First-principles data

* trivalent silicon defect bonded to three Si atoms near the interface of Hf0.5Zr0.5O2/SiO2 on Si(001), 0.6 Å into the Si from interface 1, the upper (001) face of Si against SiO2, Fermi level at the VBM of Si, against H2 molecules: HISS (remark: one site in one model; not checked against measurements) formation energy of the charge state +1 defect from the hydrogen-passivated site 1.18 eV, formation energy of the charge state 0 defect from the hydrogen-passivated site 1.24 eV, formation energy of the charge state -1 defect from the hydrogen-passivated site 2.40 eV
* silicon dangling bond with one oxygen and two silicon neighbors close to the interface of a HfO2/SiO2 bilayer on Si(001) (model 2), 0.6 Å into the Si from interface 1, the upper (001) face of Si against SiO2, Fermi level at the VBM of Si, against H2 molecules: r2SCAN (remark: one site in one model; not checked against measurements) formation energy of the charge state +1 defect from the hydrogen-passivated site 1.36 eV, formation energy of the charge state 0 defect from the hydrogen-passivated site 1.33 eV, formation energy of the charge state -1 defect from the hydrogen-passivated site 2.16 eV
* Si2=N• dangling bond near the Si3N4/polar GaN interfaces, 3.4 Å into the amorphous Si3N4 from interface 2, the N face, (000-1), of GaN against Si3N4, Fermi level at the VBM of GaN, against H2 molecules: HSE06 (remark: one site in one model; not checked against measurements) formation energy of the charge state 0 defect from the hydrogen-passivated site 2.15 eV, formation energy of the charge state -1 defect from the hydrogen-passivated site 3.86 eV
* SiO2 on (110) silicon, Si dangling bond (backed by three Si, a centre of the Pb family) near the interface, 0.9 Å from interface 2 into Si, Fermi energy at the Si VBM, chemical potential from H2 molecules: HISS (remark: one site in one model; not checked against measurements) formation energy of the charge state +1 defect from the hydrogen-passivated site 0.87 eV, formation energy of the charge state 0 defect from the hydrogen-passivated site 1.11 eV, formation energy of the charge state -1 defect from the hydrogen-passivated site 2.57 eV
* a Si dangling bond (backed by three O) near the interface of SiO2 on Si0.75Ge0.25(110) strained to Si, 4.3 Å into the amorphous SiO2 from interface 2, Fermi level at the VBM of Si0.75Ge0.25, against H2 molecules: HSE06 (remark: one site in one model; not checked against measurements) formation energy of the charge state +1 defect from the hydrogen-passivated site 1.41 eV, formation energy of the charge state 0 defect from the hydrogen-passivated site 1.98 eV, formation energy of the charge state -1 defect from the hydrogen-passivated site 3.71 eV
* Si dangling bond (backed by two N and one O) near the interface of SiO2 on Si3N4, 0.7 Å into the amorphous Si3N4 from interface 2, Fermi level at the VBM of amorphous Si3N4, against H2 molecules: r2SCAN (remark: one site in one model; not checked against measurements) formation energy of the charge state 0 defect from the hydrogen-passivated site 1.70 eV, formation energy of the charge state -1 defect from the hydrogen-passivated site 3.42 eV
* Si4O5N2 on (001) silicon, Si dangling bond (backed by three Si, a centre of the Pb family) near the interface, 0.9 Å from interface 1 into Si, Fermi energy at the Si VBM, chemical potential from H2 molecules: HSE06 (remark: one site in one model; not checked against measurements) formation energy of the charge state +1 defect from the hydrogen-passivated site 1.09 eV, formation energy of the charge state 0 defect from the hydrogen-passivated site 0.93 eV, formation energy of the charge state -1 defect from the hydrogen-passivated site 2.01 eV
* N DB with three Ga back bonds near the HfO2/(0001) GaN interface, GaN side, 1.3 Å from interface 2 (N-polar (000-1) GaN/HfO2), EF = 0 at the VBM of GaN, molecular H2 reservoir: r2SCAN (remark: one site in one model; not checked against measurements) formation energy of the charge state 0 defect from the hydrogen-passivated site 2.23 eV, formation energy of the charge state -1 defect from the hydrogen-passivated site 3.21 eV